[HSE06-D3(BJ)//r²SCAN+rVV10 with a ωB97M-V cluster correction] amorphous SiO2 with a surface F coverage of 4.1 nm⁻², etch step (*O)2SiF2 + HF(g) + NH3(g) → (*O)SiF3 + *OH + NH3(g) (HF breaking the Si-O back bond, with NH3 as the proton's relay), attack on the 1.61 Å bond of the Si with pre-reaction bonds to F (1.56, 1.58 Å) and O (1.60, 1.61 Å), in a cell of 1.45 nm² (remark: r2SCAN+rVV10 missed its lab check on barriers; a barrierless path may exist; a higher saddle may lie on the way; one patch of a glass that a learned potential made; one site of one small amorphous model; the saddle covers only a later part of the step; the surface is metastable, as it has a lower form): transition-state energy relative to the separated reactants = -0.92 eV
[rev-vdW-DF2//r²SCAN+rVV10] Ru (0001), bare, reaction [C6H13S]* + Ru(tmm)(CO)3 → [C6H13S]Ru(tmm)(CO)2* + CO (Ru(tmm)(CO)3 = tricarbonyl(trimethylenemethane)ruthenium) at a full inhibitor layer of hexanethiol (bound by HexSH → C6H13S* + ½ H2; 5.7 per nm²), 1.57 nm² supercell (remark: not checked against measurements; a higher saddle may lie on the way; from a constrained structure, not a true saddle): transition-state energy relative to the separated reactants = 2.64 eV, E_a from the adsorbed state = 2.89 eV
[optB88-vdW//r²SCAN+rVV10] W (110), bare, reaction Hf(NMe2)4 → C8H23HfN4* + H* (by C-H scission; Hf(NMe2)4 = tetrakis(dimethylamido)hafnium) at a full inhibitor layer of butanoic acid (bound by nPrCOOH → C4H7O* + O* + ½ H2; 4.0 per nm²), 1.48 nm² supercell (remark: not checked against measurements; an unconfirmed saddle): transition-state energy relative to the separated reactants = -0.33 eV, E_a from the adsorbed state = 0.87 eV, shift of the transition-state energy by the inhibitor, inhibited less uninhibited surface, each at its best site = 2.60 eV
[optB88-vdW//r²SCAN+rVV10] amorphous Si3N4 with 4.3×10¹⁴ cm⁻² NH2 and 4.3×10¹⁴ cm⁻² NH, reaction Mo(CO)6 → Mo(CO)5* + CO at a full inhibitor layer of hexafluoroacetylacetone (enol) (bound by Hhfac + NH2* → C5HO2F6* + NH3; 1.7 per nm²), less one molecule per cell,, 1.16 nm² supercell (remark: not checked against measurements; its edge-sharing tetrahedra may be unusually reactive; one patch of a glass that a learned potential made; the slab has a lower form): transition-state energy relative to the separated reactants = 0.70 eV, E_a from the adsorbed state = 1.59 eV, shift of the transition-state energy by the inhibitor, inhibited less uninhibited surface, each at its best site = 0.28 eV, ΔE_r for forming the adsorbed products from the non-interacting reactants = 0.03 eV, reaction energy to the fully separated products, referenced to the separated reactants = 0.23 eV